Relaxed structures from a DFT study of these cases:
- trimethylindium adsorbed on a full inhibitor layer of butanethiol (bound by BuSH + OH* → C4H9S* + H2O; 3.3 per nm²) on amorphous HfO2 with 6.7 OH per nm²
- the reaction O-H* + InMe3 → O-InMe2* + CH4 (InMe3 = trimethylindium) at a full inhibitor layer of butanethiol (bound by BuSH + OH* → C4H9S* + H2O; 3.3 per nm²) on amorphous HfO2 with 6.7 OH per nm²
- the reaction [C4H9S]* + InMe3 → Me* + [C4H9S]InMe2 (InMe3 = trimethylindium) at a full inhibitor layer of butanethiol (bound by BuSH + OH* → C4H9S* + H2O; 3.3 per nm²) on amorphous HfO2 with 6.7 OH per nm²
- trimethylindium adsorbed on a full inhibitor layer of butanethiol (bound by BuSH + OH* → C4H9S* + H2O; 3.3 per nm²), less one molecule per cell, on amorphous HfO2 with 6.7 OH per nm²
- the reaction O-H* + InMe3 → O-InMe2* + CH4 (InMe3 = trimethylindium) at a full inhibitor layer of butanethiol (bound by BuSH + OH* → C4H9S* + H2O; 3.3 per nm²), less one molecule per cell, on amorphous HfO2 with 6.7 OH per nm²
- the reaction [C4H9S]* + InMe3 → Me* + [C4H9S]InMe2 (InMe3 = trimethylindium) at a full inhibitor layer of butanethiol (bound by BuSH + OH* → C4H9S* + H2O; 3.3 per nm²), less one molecule per cell, on amorphous HfO2 with 6.7 OH per nm²

They can include metastable forms and reference structures, such as a clean host or a free molecule. Learned potentials proposed many of the starting structures, and made any amorphous part.

A slab (C15H47Hf28InO60S3), relaxed in r2SCAN+rVV10 with the first 49 atoms held:
154
Lattice="11.0452 0 0 -0.3012 10.8186 0 0 0 30" pbc="T T F"
H 3.936 6.808 6
O 4.147 7.473 6.655
H 0.503 1.544 7.021
H 2.618 3.776 7.005
O 1.034 0.885 7.479
O 1.971 3.436 7.627
H 6.892 8.544 7.691
O 1.544 9.102 7.87
O 9.528 8.735 8.066
Hf 3.057 7.979 8.209
H 4.377 10.627 8.22
O 2.018 6.307 8.3
O 4.565 9.685 8.312
O 6.901 8.257 8.61
Hf -0.088 9.996 8.559
O 10.165 4.413 8.75
Hf 2.333 1.742 8.914
O 4.261 1.958 8.916
Hf 1.026 4.792 8.981
H 6.879 6.044 8.958
O 9.872 0.572 9.287
O 6.962 5.309 9.578
O 7.571 2.533 9.751
Hf 8.725 8.243 9.782
O 1.72 0.124 9.932
Hf 5.617 9.168 10.042
O 1.548 3.061 10.13
Hf 8.717 4.309 10.109
O 3.958 7.954 10.117
Hf 5.618 2.347 10.356
O 9.403 6.454 10.389
O 10.53 9.066 10.431
O 5.564 0.263 10.567
Hf 8.797 1.012 10.78
O 7.66 9.826 10.836
O 0.983 5.385 10.872
O 5.046 4.194 10.951
O 6.887 7.56 10.973
O 9.74 2.813 11.216
Hf 6.206 5.764 11.69
O 1.466 8.172 11.661
Hf 0.733 10.249 11.7
Hf -0.152 6.857 11.828
Hf 0.517 3.438 11.92
O 7.726 4.499 11.956
O 4.279 2.079 12.061
O 6.846 1.814 12.203
Hf 3.387 7.977 12.179
O 5.192 9.052 12.168
O 9.973 0.193 12.259
O 1.01 1.503 12.363
O 4.18 6.152 12.357
O 10.281 5.034 12.618
O 2.798 10.185 12.59
Hf 5.138 0.317 12.682
Hf 7.381 8.711 12.737
Hf 4.024 3.963 12.802
O 9.401 8.117 12.805
O 2.038 4.13 13.18
O 6.823 6.867 13.397
O 6.667 10.444 13.532
Hf 7.386 3.181 13.589
O 5.778 4.387 13.614
O 0.424 9.896 13.713
O 0.401 6.846 13.914
Hf 10.782 1.075 13.997
O 8.843 1.795 14.281
O -0.023 3.143 14.271
O 3.036 8.07 14.268
O 3.793 2.77 14.526
O 4.419 0.146 14.639
Hf 10.268 5.121 14.603
Hf 2.22 10.089 14.74
O 8.267 4.729 14.839
Hf 10.132 8.609 14.756
O 7.891 8.704 14.92
O 6.458 1.899 15.006
O 1.581 1.165 15.076
Hf 1.939 3.336 15.143
Hf 7.884 0.249 15.151
H 4.876 7.469 15.152
Hf 7.485 6.657 15.277
O 9.579 10.537 15.345
O 3.274 5.228 15.385
Hf 1.885 6.822 15.397
O 9.51 6.824 15.602
O 5.457 7.057 15.815
O 0.914 8.605 15.834
O 0.811 5.031 15.864
Hf 4.635 1.701 15.981
H 6.402 3.537 16.549
O 5.463 3.549 16.771
O 2.917 2.738 16.939
Hf 4.55 5.407 16.905
O 2.989 7.183 17.209
S 3.131 10.425 17.229
H 3.205 8.139 17.288
S 6.778 0.541 17.411
H 8.745 8.745 17.426
H 1.343 0.705 17.529
H 8.1 3.901 17.515
H 3.054 3.374 17.681
S 7.002 6.047 17.766
H 6.567 8.983 17.824
H 10.386 8.915 18.038
C 1.968 0.114 18.201
C 8.062 4.66 18.304
H -0.072 6.317 18.326
C 9.341 8.822 18.339
H 9.069 5.071 18.401
O 3.604 4.897 18.484
C 6.416 9.856 18.46
H 1.123 10.022 18.459
H 9.348 0.114 18.632
H 5.395 9.807 18.839
H 0.394 4.714 18.922
H 9.217 7.877 18.871
H 0.755 2.324 19.1
H 3.155 1.607 19.195
C 0.39 5.779 19.156
C 8.884 10 19.183
In 2.429 6.412 19.335
C 2.336 0.924 19.437
H 8.588 2.171 19.358
H 6.591 3.642 19.492
C 7.597 4.057 19.617
C 7.418 9.906 19.604
C 1.153 1.745 19.942
C 8.554 2.974 20.102
H 10.856 5.957 20.063
H 4.745 7.558 20.068
H 3.467 8.792 20.149
H 9.5 10.067 20.086
H 2.707 0.263 20.228
H 9.567 3.387 20.163
H 7.272 8.992 20.193
H 0.342 1.081 20.262
H 7.169 10.748 20.255
H 7.519 4.851 20.368
C 3.723 7.76 20.394
H 2.325 3.375 20.733
H 4.605 4.606 20.819
C 1.544 2.689 21.07
H 7.133 2 21.417
H 0.693 3.283 21.412
C 8.146 2.41 21.455
H 3.664 7.626 21.474
H 8.819 1.613 21.778
H 1.936 2.141 21.93
C 4.684 4.609 21.906
H 8.155 3.188 22.223
H 5.45 5.318 22.213
H 4.949 3.612 22.253
H 3.73 4.896 22.346

A slab (C14H43Hf28InO60S3), relaxed in r2SCAN+rVV10 with the first 49 atoms held:
149
Lattice="11.0452 0 0 -0.3012 10.8186 0 0 0 30" pbc="T T F"
H 3.936 6.808 6
O 4.147 7.473 6.655
H 0.503 1.544 7.021
H 2.618 3.776 7.005
O 1.034 0.885 7.479
O 1.971 3.436 7.627
H 6.892 8.544 7.691
O 1.544 9.102 7.87
O 9.528 8.735 8.066
Hf 3.057 7.979 8.209
H 4.377 10.627 8.22
O 2.018 6.307 8.3
O 4.565 9.685 8.312
O 6.901 8.257 8.61
Hf -0.088 9.996 8.559
O 10.165 4.413 8.75
Hf 2.333 1.742 8.914
O 4.261 1.958 8.916
Hf 1.026 4.792 8.981
H 6.879 6.044 8.958
O 9.872 0.572 9.287
O 6.962 5.309 9.578
O 7.571 2.533 9.751
Hf 8.725 8.243 9.782
O 1.72 0.124 9.932
Hf 5.617 9.168 10.042
O 1.548 3.061 10.13
Hf 8.717 4.309 10.109
O 3.958 7.954 10.117
Hf 5.618 2.347 10.356
O 9.403 6.454 10.389
O 10.53 9.066 10.431
O 5.564 0.263 10.567
Hf 8.797 1.012 10.78
O 7.66 9.826 10.836
O 0.983 5.385 10.872
O 5.046 4.194 10.951
O 6.887 7.56 10.973
O 9.74 2.813 11.216
Hf 6.206 5.764 11.69
O 1.466 8.172 11.661
Hf 0.733 10.249 11.7
Hf -0.152 6.857 11.828
Hf 0.517 3.438 11.92
O 7.726 4.499 11.956
O 4.279 2.079 12.061
O 6.846 1.814 12.203
Hf 3.387 7.977 12.179
O 5.192 9.052 12.168
O 9.972 0.193 12.259
O 1.009 1.502 12.363
O 4.18 6.152 12.357
O 10.281 5.034 12.618
O 2.797 10.185 12.591
Hf 5.139 0.319 12.682
Hf 7.382 8.711 12.736
Hf 4.024 3.963 12.802
O 9.401 8.118 12.804
O 2.038 4.13 13.179
O 6.823 6.867 13.397
O 6.668 10.445 13.531
Hf 7.385 3.181 13.591
O 5.778 4.388 13.614
O 0.424 9.896 13.712
O 0.4 6.846 13.914
Hf 10.783 1.075 13.996
O 8.843 1.793 14.281
O -0.023 3.143 14.27
O 3.037 8.07 14.268
O 3.793 2.77 14.525
O 4.42 0.147 14.639
Hf 10.268 5.122 14.603
Hf 2.22 10.091 14.738
O 8.266 4.729 14.84
Hf 10.132 8.609 14.756
O 7.892 8.705 14.919
O 6.457 1.897 15.004
Hf 7.886 0.246 15.149
O 1.582 1.166 15.074
Hf 1.939 3.338 15.142
H 4.874 7.467 15.151
Hf 7.484 6.656 15.275
O 9.58 10.537 15.347
O 3.275 5.229 15.385
Hf 1.885 6.824 15.396
O 9.509 6.824 15.602
O 5.455 7.055 15.814
O 0.915 8.606 15.833
O 0.811 5.031 15.862
Hf 4.636 1.703 15.98
H 6.406 3.541 16.573
O 5.463 3.552 16.771
O 2.917 2.738 16.938
Hf 4.547 5.408 16.908
O 2.991 7.187 17.208
S 3.135 10.429 17.229
H 3.207 8.143 17.287
S 6.782 0.552 17.41
H 8.726 8.753 17.446
H 1.362 0.73 17.545
H 8.07 3.89 17.539
H 3.054 3.377 17.678
S 6.998 6.052 17.768
H 6.552 9.002 17.874
H 10.379 8.932 18.024
C 1.987 0.135 18.212
C 8.054 4.664 18.314
H -0.079 6.32 18.274
C 9.339 8.844 18.346
H 9.066 5.066 18.382
O 3.591 4.896 18.48
C 6.42 9.891 18.492
H 1.134 10.05 18.48
H 9.357 0.141 18.608
H 0.361 4.726 18.91
H 9.224 7.907 18.895
H 5.405 9.86 18.887
H 0.85 2.398 19.107
C 0.365 5.796 19.122
H 3.218 1.601 19.194
C 8.899 10.038 19.178
In 2.41 6.408 19.319
C 2.38 0.942 19.443
H 8.555 2.18 19.368
H 6.592 3.695 19.555
C 7.611 4.087 19.646
C 7.44 9.957 19.621
C 1.224 1.801 19.948
H 10.821 5.999 20.016
C 8.559 2.986 20.11
H 9.582 3.378 20.138
H 4.727 7.499 20.142
H 9.529 10.117 20.07
H 2.735 0.276 20.238
H 3.476 8.762 20.156
H 7.297 9.057 20.234
H 0.39 1.165 20.263
H 7.204 10.814 20.258
H 7.576 4.89 20.391
C 3.697 7.727 20.423
H 2.461 3.375 20.758
C 1.642 2.727 21.082
H 0.813 3.359 21.409
H 7.162 2.043 21.473
C 8.183 2.434 21.477
H 3.586 7.612 21.501
H 8.851 1.626 21.78
H 1.991 2.16 21.949
H 8.232 3.213 22.242

A slab (C12H38Hf28O60S3), relaxed in r2SCAN+rVV10 with the first 49 atoms held:
141
Lattice="11.0452 0 0 -0.3012 10.8186 0 0 0 30" pbc="T T F"
H 3.936 6.808 6
O 4.147 7.473 6.655
H 0.503 1.544 7.021
H 2.618 3.776 7.005
O 1.034 0.885 7.479
O 1.971 3.436 7.627
H 6.892 8.544 7.691
O 1.544 9.102 7.87
O 9.528 8.735 8.066
Hf 3.057 7.979 8.209
H 4.377 10.627 8.22
O 2.018 6.307 8.3
O 4.565 9.685 8.312
O 6.901 8.257 8.61
Hf -0.088 9.996 8.559
O 10.165 4.413 8.75
Hf 2.333 1.742 8.914
O 4.261 1.958 8.916
Hf 1.026 4.792 8.981
H 6.879 6.044 8.958
O 9.872 0.572 9.287
O 6.962 5.309 9.578
O 7.571 2.533 9.751
Hf 8.725 8.243 9.782
O 1.72 0.124 9.932
Hf 5.617 9.168 10.042
O 1.548 3.061 10.13
Hf 8.717 4.309 10.109
O 3.958 7.954 10.117
Hf 5.618 2.347 10.356
O 9.403 6.454 10.389
O 10.53 9.066 10.431
O 5.564 0.263 10.567
Hf 8.797 1.012 10.78
O 7.66 9.826 10.836
O 0.983 5.385 10.872
O 5.046 4.194 10.951
O 6.887 7.56 10.973
O 9.74 2.813 11.216
Hf 6.206 5.764 11.69
O 1.466 8.172 11.661
Hf 0.733 10.249 11.7
Hf -0.152 6.857 11.828
Hf 0.517 3.438 11.92
O 7.726 4.499 11.956
O 4.279 2.079 12.061
O 6.846 1.814 12.203
Hf 3.387 7.977 12.179
O 5.192 9.052 12.168
O 9.97 0.189 12.258
O 1.007 1.501 12.359
O 4.178 6.151 12.355
O 10.28 5.033 12.613
O 2.803 10.187 12.589
Hf 5.129 0.315 12.683
Hf 7.377 8.714 12.735
Hf 4.026 3.962 12.803
O 9.397 8.117 12.796
O 2.04 4.129 13.181
O 6.822 6.87 13.397
O 6.662 10.447 13.535
Hf 7.384 3.183 13.595
O 5.778 4.391 13.613
O 0.428 9.899 13.711
O 0.394 6.847 13.908
Hf 10.78 1.073 13.993
O 8.842 1.793 14.28
O -0.026 3.143 14.263
O 3.04 8.069 14.264
O 3.795 2.765 14.528
O 4.423 0.151 14.647
Hf 10.277 5.126 14.597
Hf 10.134 8.607 14.739
Hf 2.226 10.085 14.746
O 8.274 4.739 14.832
O 7.897 8.706 14.912
O 6.465 1.918 15.033
Hf 7.882 0.249 15.149
O 1.577 1.167 15.059
Hf 1.938 3.32 15.139
H 4.876 7.499 15.153
Hf 7.496 6.663 15.272
O 3.299 5.215 15.393
Hf 1.892 6.824 15.409
O 9.58 10.534 15.351
O 9.517 6.833 15.609
O 5.46 7.069 15.805
O 0.916 8.599 15.819
O 0.822 5.026 15.854
Hf 4.636 1.708 15.995
H 6.354 3.588 16.671
O 5.399 3.593 16.806
O 2.893 2.711 16.935
Hf 4.515 5.5 16.909
O 3.014 7.1 17.162
S 3.077 10.446 17.243
S 6.757 0.499 17.409
H 1.195 0.586 17.41
H 8.171 3.96 17.474
H 3.122 8.018 17.47
H 3.031 3.31 17.697
S 7.02 6.076 17.762
H 5.578 9.13 17.845
C 1.856 0.124 18.145
H 0.747 8.958 18.131
C 8.098 4.691 18.288
H 7.292 9.239 18.271
C 6.327 9.746 18.344
H 9.095 5.123 18.415
H 9.941 10.583 18.529
O 3.621 4.813 18.554
C 0.864 9.781 18.839
H 2.151 0.897 18.857
H 2.979 5.342 19.032
H 4.697 7.541 19.207
H 8.593 2.151 19.253
H 9.609 8.227 19.288
H 6.61 3.634 19.416
C 10.533 10.189 19.364
C 7.616 4.038 19.571
H 1.483 9.415 19.666
C 5.968 10.015 19.796
H 5.032 10.585 19.831
C 8.556 2.926 20.027
C 9.794 9.026 20.013
H 10.939 0.193 20.081
H 9.573 3.323 20.125
C 4.615 7.895 20.236
H 6.742 10.653 20.231
H 3.691 8.474 20.313
H 7.532 4.803 20.352
H 8.829 9.339 20.417
H 6.734 8.133 20.521
C 5.824 8.736 20.622
H 10.375 8.599 20.835
H 4.524 7.011 20.871
H 7.09 1.936 21.278
C 8.114 2.312 21.349
H 8.757 1.479 21.638
H 5.75 9.013 21.678
H 8.138 3.051 22.154

A slab (C9H32Hf28O60S2), relaxed in r2SCAN+rVV10 with the first 49 atoms held:
131
Lattice="11.0452 0 0 -0.3012 10.8186 0 0 0 30" pbc="T T F"
H 3.936 6.808 6
O 4.147 7.473 6.655
H 0.503 1.544 7.021
H 2.618 3.776 7.005
O 1.034 0.885 7.479
O 1.971 3.436 7.627
H 6.892 8.544 7.691
O 1.544 9.102 7.87
O 9.528 8.735 8.066
Hf 3.057 7.979 8.209
H 4.377 10.627 8.22
O 2.018 6.307 8.3
O 4.565 9.685 8.312
O 6.901 8.257 8.61
Hf -0.088 9.996 8.559
O 10.165 4.413 8.75
Hf 2.333 1.742 8.914
O 4.261 1.958 8.916
Hf 1.026 4.792 8.981
H 6.879 6.044 8.958
O 9.872 0.572 9.287
O 6.962 5.309 9.578
O 7.571 2.533 9.751
Hf 8.725 8.243 9.782
O 1.72 0.124 9.932
Hf 5.617 9.168 10.042
O 1.548 3.061 10.13
Hf 8.717 4.309 10.109
O 3.958 7.954 10.117
Hf 5.618 2.347 10.356
O 9.403 6.454 10.389
O 10.53 9.066 10.431
O 5.564 0.263 10.567
Hf 8.797 1.012 10.78
O 7.66 9.826 10.836
O 0.983 5.385 10.872
O 5.046 4.194 10.951
O 6.887 7.56 10.973
O 9.74 2.813 11.216
Hf 6.206 5.764 11.69
O 1.466 8.172 11.661
Hf 0.733 10.249 11.7
Hf -0.152 6.857 11.828
Hf 0.517 3.438 11.92
O 7.726 4.499 11.956
O 4.279 2.079 12.061
O 6.846 1.814 12.203
Hf 3.387 7.977 12.179
O 5.192 9.052 12.168
O 9.969 0.185 12.259
O 1.007 1.498 12.359
O 4.192 6.155 12.369
O 10.284 5.042 12.613
O 2.806 10.199 12.581
Hf 5.115 0.31 12.689
Hf 7.387 8.741 12.726
Hf 4.042 3.959 12.805
O 9.392 8.113 12.819
O 2.056 4.129 13.161
O 6.823 6.874 13.385
O 6.672 10.46 13.517
Hf 7.395 3.165 13.595
O 5.798 4.398 13.595
O 0.434 9.903 13.719
O 0.384 6.853 13.936
Hf 10.786 1.071 13.997
O -0.026 3.155 14.221
O 2.994 8.098 14.244
O 8.85 1.781 14.293
O 3.823 2.79 14.557
Hf 10.285 5.143 14.604
O 4.428 0.147 14.657
O 8.28 4.731 14.822
Hf 10.156 8.586 14.773
Hf 2.23 10.08 14.76
O 7.843 8.688 14.926
O 6.473 1.906 15.02
O 1.563 1.198 15.08
Hf 1.931 3.355 15.095
Hf 7.889 0.221 15.151
H 5.094 6.048 15.218
Hf 7.465 6.613 15.188
O 9.576 10.509 15.347
O 3.282 5.235 15.39
Hf 1.953 6.807 15.42
O 9.473 6.822 15.648
O 0.923 8.61 15.841
O 0.809 5.008 15.852
Hf 4.689 1.722 16
O 5.659 6.219 16.005
O 3.001 2.952 16.919
H 6.4 3.578 17.04
O 5.447 3.452 17.053
O 2.964 6.96 17.236
Hf 4.146 5.096 17.335
S 3.072 10.554 17.265
S 6.786 0.494 17.404
H 1.197 0.715 17.469
H 2.654 2.899 17.821
H 2.953 7.745 17.792
H 0.788 9.059 18.087
H 5.432 9.288 18.111
C 1.864 0.229 18.185
H 7.187 9.229 18.383
H 6.696 5.606 18.476
C 6.292 9.848 18.48
H 9.935 10.606 18.535
H 5.782 7.097 18.591
C 5.703 6.013 18.725
C 0.878 9.853 18.832
H 2.16 0.962 18.94
O 3.039 4.539 18.889
H 9.71 8.199 19.194
C 10.532 10.198 19.358
H 1.5 9.468 19.648
H 2.96 5.018 19.714
H 4.127 8.297 19.747
H 5.561 5.826 19.795
C 9.832 8.981 19.948
C 6.097 10.294 19.922
H 5.581 0.204 19.958
H 10.902 0.173 20.111
H 7.3 0.006 20.244
H 8.844 9.231 20.337
H 6.485 8.309 20.681
C 4.355 8.635 20.76
H 10.411 8.553 20.771
C 5.791 9.134 20.871
H 3.651 9.432 21.01
H 4.173 7.796 21.434
H 5.976 9.464 21.898

A molecule (C6H15InS), relaxed in r2SCAN+rVV10:
23
C6H15InS
C 1.346 -1.875 2.171
C 0.481 -1.2 1.115
C -1.004 -1.295 1.431
C -1.914 -0.657 0.39
S -1.825 1.177 0.35
H 2.408 -1.799 1.93
H 1.193 -1.417 3.15
H 1.1 -2.935 2.261
H 0.67 -1.651 0.134
H 0.763 -0.145 1.034
H -1.281 -2.354 1.515
H -1.202 -0.842 2.408
H -2.957 -0.887 0.612
H -1.698 -1.056 -0.603
In -0.188 1.661 -1.343
C 0.59 -0.001 -2.478
H 0.75 0.293 -3.515
H -0.089 -0.852 -2.446
H 1.547 -0.305 -2.053
C 0.264 3.762 -1.497
H 0.256 4.08 -2.54
H -0.466 4.342 -0.936
H 1.256 3.955 -1.089
